Computed values

At the r2SCAN+rVV10 level, cubic GdLiFr₂I₆ [Fm3̄m, no. 225] shows a shortest Li–I bond length of 2.95 Å, a shortest Gd–I bond length of 3.02 Å and a shortest Fr–I bond length of 4.22 Å.
At the r2SCAN level, orthorhombic Al₅Ir₆Mg [Immm, no. 71] shows a shortest Ir–Al bond length of 2.58 Å and a shortest Mg–Ir bond length of 2.62 Å.
At the r2SCAN level, tetragonal BeBaH₄ [P4₂/nmc, no. 137] shows a shortest Be–H bond length of 1.43 Å and a shortest Ba–H bond length of 2.76 Å.
At the r2SCAN level, CuAg3Au4 [I4/mmm] shows a shortest Ag–Au bond length of 2.81 Å, a shortest Cu–Au bond length of 2.81 Å and a smallest silver–silver separation d_min of 2.87 Å.
According to r2SCAN+U, orthorhombic W₃NbNa₂K₂O₁₂ [Pmm2, no. 25] has a shortest W–O bond length of 1.90 Å, a shortest Nb–O bond length of 1.96 Å, a shortest Na–O bond length of 2.68 Å and a shortest K–O bond length of 2.78 Å.
According to r2SCAN, TiPd2CuAu [P21/m] has a shortest Cu–Au bond length of 2.63 Å and a shortest Ti–Pd bond length of 2.65 Å.
According to r2SCAN+rVV10, monoclinic Bi₄PtPd [P2₁/c, no. 14] has a shortest Pd–Bi bond length of 2.77 Å and a shortest Pt–Bi bond length of 2.78 Å.
According to r2SCAN, cubic InCdLa₂ [Fm3̄m, no. 225] has a shortest La–Cd bond length of 3.42 Å and a shortest La–In bond length of 3.42 Å.
At the r2SCAN+U level, triclinic Cu₂V₃WP₆O₂₄ [P1, no. 1] shows a shortest P–O bond length of 1.49 Å, a shortest V–O bond length of 1.87 Å, a shortest W–O bond length of 1.87 Å and a shortest Cu–O bond length of 1.94 Å.
At the r2SCAN level, hexagonal NaCsSeO₄ [P6₃, no. 173] shows a shortest Se–O bond length of 1.65 Å, a shortest Na–O bond length of 2.23 Å and a shortest Cs–O bond length of 3.18 Å.
According to r2SCAN, tetragonal PdIrY₂ [P4/mmm, no. 123] has a shortest Y–Ir bond length of 2.99 Å and a shortest Y–Pd bond length of 2.99 Å.
At the r2SCAN+rVV10 level, CsCeBeSe4 [P21/m] shows a shortest Be–Se bond length of 2.17 Å, a shortest Ce–Se bond length of 2.78 Å and a shortest Cs–Se bond length of 3.44 Å.